Simulation summary

According to r2SCAN, crystalline Hf$_3$AlC$_4$ on an amorphous Al$_2$O$_3$ substrate, with 4.5 O/nm² at the interface (remark: a learned potential made the glass) has a work function of the parted electrode of 4.696 eV. At the r²SCAN+rVV10 level, P6222 NbSi2(0001) on Fm-3m ErSb(100) shows a work of separation of 2.05 J/m², a shortest distance across of 2.75 Å and a contact potential of 0.05 eV. According to r2SCAN, Sc in place of Ni at the interface of NiSi0.5Ge0.5(010) on Si0.5Ge0.5(001) (1.62×10¹⁴ per cm²) (remark: another sort of site lies lower; a lone dopant may differ; an idealized interface; this method failed its lab check) has an energy relative to the main interface site (in place of Si, in the interior of Si0.5Ge0.5) of 2.86 eV, an energy relative to the main interface site (as an interstitial, in the interior of Si0.5Ge0.5) of 2.80 eV, an energy relative to the main interface site (in place of Ni, in the second atomic layer of NiSi0.5Ge0.5) of 0.00 eV, an energy relative to the main interface site (in place of Ge, in the third atomic layer of NiSi0.5Ge0.5) of -0.01 eV, an energy relative to the main interface site (in place of Ni, in the interior of NiSi0.5Ge0.5) of 1.51 eV and an energy relative to the main interface site (in place of Ge, in the interior of NiSi0.5Ge0.5) of 0.23 eV. At the r²SCAN+rVV10 with HSE06 band edges level, monolayer GaS on graphite (remark: this method failed a lab check: a barrier's change between two contacts, against spectra) shows an electron barrier of 1.003 eV and a hole barrier of 2.272 eV. According to r²SCAN with HSE06 band edges, Zr/AlGaSb$_2$(001) (remark: this method failed a lab check: a barrier's change between two contacts on one III–V crystal; this method failed a lab check: a barrier's change between two nitrides or other such compounds on Si or Ge) has an electron barrier of 0.39 eV and a hole barrier of 0.45 eV. At the r²SCAN+rVV10 level, Ag$_2$F(01$\bar{1}$1) on AgGaSe$_2$(101) (remark: this method failed a lab check: work of separation) shows a work of separation of 0.99 J/m². According to r²SCAN+rVV10, La$_2$Si$_2$O$_7$(011) (distorted by relaxation) on Rh(110) (remark: this method missed its lab check) has a static permittivity of the film's bulk crystal along the normal of 11.3 and an electronic permittivity of the film's bulk crystal along the normal of 3.26. According to r²SCAN+rVV10 with HSE06 band edges, 1L-GaTe/1L-BiI$_3$ has an electron barrier from the lower sheet into the upper of 1.106 eV. At the r²SCAN+rVV10 level, ZrOS(110) on SrHfO$_3$(001) shows a work of separation of 1.89 J/m², a shortest distance across of 2.02 Å and an interface dipole of 1.56 eV. At the r²SCAN+rVV10 level, Pd$_{16}$S$_7$(110) on GaSb(110) shows a shortest distance across of 2.40 Å and an interface dipole of 0.50 eV. At the HSE06 level, Bi in place of Si at the interface of C54-TiSi2(311) on Si(111) (1.3×10¹⁴ per cm²) (remark: the contact is strongly strained; an idealized interface; the same calculation in r2SCAN failed its lab check) shows an energy relative to the main interface site (in place of Si, in the interior of Si) of 1.11 eV, an energy relative to the main interface site (in place of Si, in the third atomic layer of Si) of 0.19 eV, an energy relative to the main interface site (in place of Si, in the second atomic layer of Si) of 0.00 eV and an energy relative to the main interface site (in place of Si, in the interior of C54-TiSi2) of 1.15 eV. According to r²SCAN with HSE06 band edges, PtBi/3C-SiC(100) (remark: this method failed its lab check) has an electron barrier of 0.79 eV and a hole barrier of 1.44 eV. At the r²SCAN with HSE06 band edges level, Ta$_3$Y on an amorphous ZrO$_2$ substrate (remark: a learned potential made the glass; doubtful) shows a hole barrier of 4.309 eV. At the r²SCAN+rVV10 with HSE06 band edges level, monolayer ZrS2 on TiC(100) (remark: this method failed a lab check: a barrier's change between two contacts, against spectra) shows an electron barrier of 0.292 eV and a hole barrier of 1.694 eV. At the r²SCAN+rVV10 with HSE06 band edges level, a Ta$_5$Si$_3$(110)/FeAs$_2$(010) stack (remark: this method failed a lab check: a barrier's change between two metals on one substrate) shows an electron barrier of 0.34 eV and a hole barrier of 0.99 eV. At the r²SCAN+rVV10 with HSE06 band edges level, 1L-Mo$_x$W$_{1-x}$S$_2$ (x = 0.75)/1L-MoSe$_2$ shows an electron barrier from the lower sheet into the upper of -0.271 eV. According to HSE06, the GaAs-on-Ge(001) heterojunction has a valence band offset (GaAs less Ge) of -0.80 eV and a conduction band offset (GaAs less Ge) of -0.23 eV. According to r²SCAN+rVV10 with HSE06 band edges, a TiSi(210)/SrP(10$\bar{1}$0) stack (remark: this method failed a lab check: a barrier's change between two metals on one substrate) has an electron barrier of 0.21 eV and a hole barrier of 0.92 eV. According to a dielectric-dependent hybrid + SOC, the PbSn$_x$Ti$_{1-x}$O$_3$ (x = 0.75)/Ba$_x$Pb$_{1-x}$HfO$_3$ (x = 0.5) interface grown on PbSn$_{0.75}$Ti$_{0.25}$O$_3$(001) has a hole barrier from the first layer into the second of 0.089 eV, a calculated first layer's gap of 3.455 eV and a calculated second layer's gap of 3.964 eV. At the r²SCAN+rVV10 with HSE06 band edges level, the 4H SiC(10$\bar{1}$0)/CsPbF$_3$(100) interface shows a valence offset (film less substrate) of 0.28 eV. According to r2SCAN, Mg2La on AlGaAs2(001) has an interface energy of -1.07 J/m². At the HSE06 + SOC level, the In$_{0.0625}$Ga$_{0.9375}$P$_{0.8125}$Sb$_{0.1875}$/Al$_x$Ga$_{1-x}$As (x = 0.4375) interface grown on GaAs$_{0.125}$P$_{0.875}$(001) shows an electron barrier from the first layer into the second of 0.001 eV, a hole barrier from the first layer into the second of 0.168 eV, a calculated first layer's gap of 1.463 eV and a calculated second layer's gap of 1.632 eV. According to r2SCAN, Mg in place of Ge or Si at the interface of Si0.5Ge0.5 on Si(001) (1.69×10¹⁴ per cm²) (remark: the alloy is an ordered stand-in) has a segregation energy (from the interior of Si) of -0.49 eV, a segregation energy (from the interior of Si0.5Ge0.5) of 0.06 eV and a partition energy (inside Si0.5Ge0.5 less inside Si) of -0.55 eV. At the dielectric-dependent PBE0 level, the amorphous Hf$_{0.6}$Ta$_{0.4}$O$_{2.2}$/Ga$_2$AsP interface (remark: a learned potential made the glass; this method failed its lab check) shows a calculated insulator gap of 5.910 eV. At the r2SCAN level, Ga-doped Er$_3$Si$_5$(0001)/Si(111) interface (Ga on Si site) (2D concentration of 0.65×10¹⁴ atoms per cm²) (remark: a nearly equal site gives another shift; an idealized interface; this method failed its lab check) shows a shift of the electron barrier (doped less clean) of 0.10 eV. According to r²SCAN+rVV10, body-centered cubic W(111) on MoSe$_2$(0001) (remark: this method failed a lab check: work of separation) has a work of separation of 1.35 J/m². According to r²SCAN+rVV10, A15 W(111) on Er(0001) has a work of separation of 4.26 J/m², a shortest distance across of 2.94 Å and a contact potential of 1.10 eV. At the r²SCAN+rVV10 with HSE06 band edges level, a hexagonal NbN(10$\bar{1}$0)/La$_2$O$_2$Se(01$\bar{1}$1) stack (remark: this method failed a lab check: a barrier's change between two metals on one substrate) shows an electron barrier of 1.68 eV and a hole barrier of 1.58 eV. According to r²SCAN with HSE06 band edges, CaAg/AlGaN$_2$(0001) (remark: this method failed its lab check) has an electron barrier of 1.74 eV and a hole barrier of 2.44 eV. According to r2SCAN, Zr/Ge(111) has an interface energy of -2.19 J/m². At the HSE06 + SOC level, the GaAs$_{1-x}$Sb$_x$ (x = 0.5625)/AlAs$_{1-x}$Sb$_x$ (x = 0.0625) interface grown on InP(110) shows an electron barrier from the first layer into the second of 0.212 eV, a hole barrier from the first layer into the second of 0.796 eV, a calculated first layer's gap of 0.695 eV and a calculated second layer's gap of 1.704 eV. At the HSE06 + SOC level, Cd0.625Mg0.375Se/Hg0.625Zn0.375S0.1875Se0.625Te0.1875 on InP(001) shows an electron barrier from the first layer into the second of -0.830 eV, a hole barrier from the first layer into the second of -0.697 eV, a calculated first layer's gap of 2.056 eV and a calculated second layer's gap of 0.529 eV.